First-principles data

As measured, unstrained ZrO2 (phase not stated) has a band gap of 5.6 eV. When anatase-type ZrO2 (-1.2% isotropic strain within the (110) plane) is calculated with r2SCAN meta-GGA, the theoretical bandgap is 4.4 eV.